## CoZrSi in P4/nmm, no. 129
MACE-MPA-0 (machine-learned potential) results
softest optical mode frequency at q = 0 (negative if unstable): 146.5 cm^-1

## δ′-NbN in P6<sub>3</sub>/mmc, no. 194, B-on-N substitution, on 1 of 18 sublattice sites
HSE results
average DOS within approximately ±0.4 eV of the Fermi level: 0.209 states/eV per atom

## NbMo<sub>2</sub>TiSe<sub>8</sub> in Pmm2, no. 25
r²SCAN+rVV10 results
computed band-gap energy: 0.00 eV

## AgLaSrSe<sub>3</sub> in P2<sub>1</sub>/m, no. 11
HSE results
atomic volume: 28.3 Å^3/atom

## B2 RhSm
HSE results
magnetic moment: 2.94 μB/atom

## Al<sub>2</sub>ZnPdAg<sub>8</sub> in Cm, no. 8, two dopants in close proximity
HSE results
remark: doubtful: it includes the strain energy of another functional's geometry
pair binding energy (negative = bound): -0.054 eV

## Mo2CoAl9 in P1, neutral Al vacancy (site 1 of 5), 36-atom cell, from the pure elements
r²SCAN+rVV10 results
formation energy E<sub>f</sub>: 1.59 eV

## MoPt2, (001) film, about 12 Å thick, with Au for the outermost Pt
GGA-PBEsol results
workfunction: 5.33 eV